Crystal, Symmetry, Case, Theory, Result
ordered ZnS0.75Se0.25, P3m1, "biaxially strained by +1.5% in the (11-20) plane, cell otherwise fixed", Stillinger-Weber (force field), strain energy 5.054 meV/atom; mean biaxial stress (tension positive) 2.506 GPa
SnPtS2Se2, Pm, "ε_[010] = +2.4%, uniaxial", MACE-MPA-0+D3(BJ) (machine-learned potential), strain energy 3.958 meV/atom; σ_uniaxial (tensile > 0) 2.413 GPa
Cu, Fm-3m, "+1.6% biaxial strain in the (001) plane, other dimensions held", MEAM (force field), strain energy 5.404 meV/atom; mean biaxial stress (tension positive) 4.404 GPa
InAu7O4, C2/m, "+3% biaxial strain in the (100) plane, other dimensions held", DFT (PBE), strain energy 11.54 meV/atom; mean biaxial stress (tension positive) 3.316 GPa